* perovskite BaTiO3 with 1 Ba replaced by Bi and 1 Ti by Sc in a supercell of 8 formula units, single SQS realization in space group R3m, no external stress, a ≤ b ≤ c in the pseudocubic frame: LDA (remark: not checked against measurements; includes local shifts around the defects) mean polar off-centring of titanium along the a axis 0.095 Å, average Ti polar off-centering along b 0.095 Å, average c-axis polar displacement of titanium atoms 0.095 Å
* PbS (Fm-3m), cleavage on the (111) plane, cut between atomic planes 1.73 Å apart, with Pb outermost on one side and S on the other: r2SCAN largest site magnetic moment with the two halves pulled rigidly apart by 1.9 Å 0.08 Bohr magnetons, largest site magnetic moment with the two halves pulled rigidly apart by 2.6 Å 0.15 Bohr magnetons, largest site magnetic moment with the two halves pulled rigidly apart by 3.6 Å 0.18 Bohr magnetons
* Si2H6* + I* → SiH3SiH2* + HI* on Si-terminated Mo3Si(110) with an I precoverage of 5.9 per nm², supercell area of 1.35 nm²: harmonic transition-state theory on RPBE//rev-vdW-DF2 (remark: the barrier may be too high, as the path starts above the reactants' lowest state; the layer rearranges into a higher form than its reference, and a lower one may exist) log10 of the reverse rate coefficient in s⁻¹ per surface site at 300 °C, for unit coverages of the reacting species -3.7
* NH3-assisted hydrolysis of the Si–O bond in the SiO2 cluster model Si(OSiH3)3-OH in aqueous solution, 1 M etchant, 3 more waters treated explicitly, associative channel, distinct from the lowest-lying path found: ωB97M-V/C-PCM//B3LYP-D4 (remark: this method missed its lab check) Gibbs free energy barrier at 25 °C (largest rise from the reactants or any preceding minimum) 65.9 kJ mol⁻¹
* monolayer Sn2SSe in the SnS structure, Sn and S on top, Sn and Se at the bottom, second-lowest form kept from a search in a 2×2 cell, on the polar form's lattice, space group P1: r2SCAN+rVV10 (remark: not checked against measurements; only roughly relaxed, and may have returned to the polar or another known form) total energy with respect to the polar structure 27.00 meV per 4-atom cell, magnitude of the electrostatic potential drop across it 0.01 V, thickness between the outermost atomic planes 2.94 Å
* a single Ni adatom on bare TaC(100): transition-state theory on RPBE with r2SCAN+rVV10's prefactor (remark: the same calculation in r2SCAN+rVV10 missed its lab check on barriers) hopping rate per path in the easiest direction at 25 °C 8.6e+06 s⁻¹, hopping rate per path in the easiest direction at 100 °C 9.4e+07 s⁻¹, hopping rate per path in the easiest direction at 250 °C 1.4e+09 s⁻¹, hopping rate per path in the easiest direction at 400 °C 6.4e+09 s⁻¹
* Cu adatom on pseudomorphic 2 ML Au/Ru(0001): transition-state theory on RPBE with r2SCAN+rVV10's prefactor (remark: not checked against measurements; the adatom is metastable, as it's lower once it enters or rearranges the surface; the added element's arrangement is assumed) hopping rate per path in the easiest direction at 400 °C 1.1e+11 s⁻¹
* H diffusion into the Al-terminated NiAl(100) surface, 1.5 H/nm², most stable site at depth ≤ 2.15 Å → most stable site at 2.15–4.3 Å depth: BEEF-vdW on rescaled rev-vdW-DF2 geometries (remark: not checked against measurements) energy barrier for the entire pathway, neglecting zero-point vibrational energy 0.41 eV
* GaN (10-10) facet with one Ga–NH2 bond per top Ga and one N–H bond per top N, reaction N-Ga(NMe2)2* + NH3 → N-Ga(NH2)(NMe2)* + HNMe2 (co-reactant's ligand exchange; following N-H* + Ga(NMe2)3 → N-Ga(NMe2)2* + HNMe2; the grafted Ga is bonded to one NH and one NH2 of the surface), cell area 0.99 nm²: transition-state theory on rev-vdW-DF2//r2SCAN+rVV10 (remark: r2SCAN+rVV10 missed its lab check on barriers; a higher saddle may lie on the way; the products lie above the transition state) lg(r/s⁻¹) per vacant site for reaction from the gas phase at 100 °C and 1 Torr 0.8, lg(r/s⁻¹) per vacant site for reaction from the gas phase at 200 °C and 1 Torr 1.1, lg(r/s⁻¹) per vacant site for reaction from the gas phase at 300 °C and 1 Torr 1.3, lg(r/s⁻¹) per vacant site for reaction from the gas phase at 400 °C and 1 Torr 1.4, log10 k for the surface reaction of the adsorbed reactant (k in s⁻¹, 100 °C) 3.5, log10 k for the surface reaction of the adsorbed reactant (k in s⁻¹, 200 °C) 5.3
* GaInO4Zn (P2/m), vacancy–Al defect pair (V_In–Al_Zn), ordered cation arrangement, at the In site with 6 O nearest neighbours, mean distance 2.19 Å, net magnetization 1 μB in charge state -1 and 0 μB in charge state -2: r2SCAN mass-weighted displacement ΔQ between charge states -1 and -2 1.55 amu^½ Å, peak atomic displacement for the -1/-2 charge-state pair 0.09 Å
* ordered Hf0.5Zr0.5O2 (Pc), Sc–N defect pair (Sc_Hf–N_O), polar orthorhombic phase, Hf and Zr in alternate (001) planes, charge +1, spin 1/2, on the O site with 2 Hf and 1 Zr at a mean 2.11 Å, about C1 symmetry, nucleus: Zr with 7 O at 2.04 to 2.44 Å, 3.25 Å from the atom with the most spin: HSE06 CQ(⁹¹Zr) -58.2 MHz, asymmetry parameter η 0.19, site spin magnetisation (Voronoi-cell integration) 0.008 electrons, atomic s spin population ρs (PAW sphere) 0.002 electrons, spin-up minus spin-down p occupation in the atom's PAW sphere 0.001 electrons, integrated d spin density inside the atomic PAW sphere 0.004 electrons
* bare β-Si3N4(0001), reaction SiH2(NEt2)2 → SiH2(NEt2)* + NEt2* (dissociative adsorption), cell area 1.50 nm²: r2SCAN+rVV10 (remark: this method missed its lab check on barriers) activation energy from the adsorbed state 2.87 eV, energy of the activated complex with the isolated reactants taken as zero -1.17 eV
* bare α-quartz SiO2(0001), closed by siloxane bridges, reaction HfCl4 → HfCl3* + Cl* (dissociative adsorption), 1.44 nm² supercell: RPBE//r2SCAN+rVV10 (remark: r2SCAN+rVV10 missed its lab check on barriers; a lower path may exist; another bond may react more easily; may be largely strain; the saddle may be that of another motion) activation energy for the back reaction 0.60 eV
* unmodified β-Ga2O3(010) surface, reaction GaCl3(TMEDA)* + 3 H* (on O) → Ga vacancy holding 3 H + GaCl3(TMEDA)(g) (TMEDA = tetramethylethylenediamine) at a top Ga atom (originally bonded to 3 O), 1.37 nm² supercell: r2SCAN+rVV10 (remark: not checked against measurements; a state may be metastable; the surface is metastable, as it has a lower form) etch product desorption energy 3.75 eV
* rhombohedral LaAlO3 (R-3c), Fe on Al's site, net spin 4 μB at charge +1 and 5 μB at charge 0: DD-r2SCAN (remark: such values missed their lab check) vertical photoluminescence energy for electron capture at charge +1 3.75 eV, E_abs for electron photoemission to the conduction band from q = 0 (vertical) 6.11 eV, vertical emission energy for radiative capture of a hole by the defect in charge state 0 0.14 eV, vertical absorption energy for exciting a valence band electron to the defect at charge +1 2.50 eV
* bare GaSb(110) surface, reaction NH2N(CH3)2(g) → NH2* + N(CH3)2* (dissociative adsorption; NH2 goes to the Sb atom and N(CH3)2 to the Ga atom) at two bonded surface atoms (bare Ga and bare Sb), 1.58 nm² supercell: transition-state theory on rev-vdW-DF2//r2SCAN+rVV10 (remark: r2SCAN+rVV10 missed its lab check on barriers; its electronic state is in doubt) log rate (base 10, s⁻¹ per free site) with the gas at 1 Torr as the initial state, at 400 °C -0.6, log rate (base 10, s⁻¹ per free site) with the gas at 1 Torr as the initial state, at 550 °C -0.3, log rate (base 10, s⁻¹ per free site) with the gas at 1 Torr as the initial state, at 700 °C 0.0, log10 k (s⁻¹) for barrier crossing from the adsorbed state, 400 °C 4.1, log10 k (s⁻¹) for barrier crossing from the adsorbed state, 550 °C 5.8, log10 k (s⁻¹) for barrier crossing from the adsorbed state, 700 °C 7.0
* reaction Ni(CH2CHCH2)(Cp)* → Ni(CH2CCH2)(Cp)* + H* on Ni-terminated δ-Ni2Si(100) (axes b < a < c) precovered with 1.9 CH2CHCH2 per nm², supercell area of 1.05 nm²: RPBE//rev-vdW-DF2 (remark: the layer rearranges into a higher form than its reference, and a lower one may exist; an adsorbate's ring lies on the surface, and has nearly left its metal; close to its periodic image, so may depend on the cell's size; DFT didn't follow the whole path; the reactant is unbound in this method, so this means little) activation barrier relative to the adsorbed reactant 1.38 eV
* oxygen vacancy with incorporated hydrogen near the interface between amorphous HfO2 and the amorphous Al2O3 beneath it, distance from interface 1 into the amorphous Al2O3: 1.9 Å: HSE06 (remark: one site in one model; a lower structure may be missing; the passivant doesn't stay bonded at the defect; not checked against measurements) passivation reaction energy referenced to H2 molecules, with the Fermi level at mid-gap of amorphous HfO2 (negative = exothermic) -0.43 eV
* diamond cubic Si, S–N defect pair (S_Si–N_Si), ground-state configuration in each charge state: HSE06 Ω_rel for q = +1 with EF at the valence-band maximum -21.0 Å3, V_rel (q = +1, EF = CBM) -23.8 Å3, slope of defect formation energy vs. (001) biaxial tensile strain, charge state +1, Fermi level at VBM 161 meV/%, minimum ∂E_form/∂ε over orientations, uniaxial tension along [110] with lateral relaxation, charge state +1, Fermi level at Ev -16 meV/%, maximum strain derivative of the defect formation energy over orientations, uniaxial tension along [110], charge state +1, Fermi level at the VBM 167 meV/%
* amorphous InGaO_x (In/Ga = 3/1), In atom (neighbours O at 2.10, 2.20, 2.20, 2.20 and 2.39 Å; H at 1.89 Å; nearest metal In at 3.04 Å; 1.89 Å from the defect) at an O vacancy holding one H (charge +1; as H on metal; the missing O was bonded to 3 In and 1 Ga; nearest metals In at 2.1 Å, In at 2.1 Å, Ga at 2.4 Å, In at 2.6 Å and In at 3.6 Å): r2SCAN (remark: such values missed their lab check, which had only other elements; a learned potential made the glass) quadrupole coupling constant C_Q of ¹¹⁵In -87 MHz, electric field gradient asymmetry parameter 0.42
* bare rutile SnO2(110) slab, etch step *SnBr + HBr(g) → *SnBr-Br + H (on 1 O) (HBr splitting its H-Br bond; once the site has reacted with 1 HBr), cell area 1.29 nm²: rev-vdW-DF2//r2SCAN+rVV10 (remark: not checked against measurements; a higher saddle may lie on the way; other bonds change too; sensitive to the slab's thickness; the product isn't quite the equation's; the saddle covers only a later part of the step; the saddle covers only part of the step) energy barrier for the reverse reaction 0.33 eV
* gaseous Zr(GeH3)(NMe2)3, name: tris(dimethylamido)(germyl)zirconium: binary-encounter-Bethe (BEB) theory on G0W0 levels//ωB97X-D3(BJ) (remark: not checked against measurements) electron-impact ionisation rate coefficient for Maxwellian electrons at kT = 2 eV 1.8e-15 m³/s, electron-impact ionisation rate coefficient for Maxwellian electrons at kT = 3 eV 1.1e-14 m³/s, electron-impact ionisation rate coefficient for Maxwellian electrons at kT = 5 eV 6.2e-14 m³/s, electron-impact ionisation rate coefficient for Maxwellian electrons at kT = 10 eV 2.8e-13 m³/s
* amorphous InGaO_x (In/Ga = 1/2), O atom (bonded to 1 In and 2 Ga; 2.84 Å from the defect) at an O vacancy (charge 0; the missing O was bonded to 2 In and 1 Ga; nearest metals Ga at 1.5 Å, In at 1.8 Å, In at 2.3 Å, Ga at 3.4 Å and Ga at 3.4 Å): LAK on r2SCAN geometries (remark: such values missed their lab check; a learned potential made the glass) C_Q (e²qQ/h) of ¹⁷O 4.92 MHz
* amorphous InZnO_x (In/Zn = 1/2), Zn atom (bonded to 5 O at 2.03 to 2.25 Å), melt-quench model no. 4, without defects: r2SCAN (remark: such values missed their lab check; a learned potential made the glass) ⁶⁷Zn C_Q -12.7 MHz, electric field gradient asymmetry parameter 0.50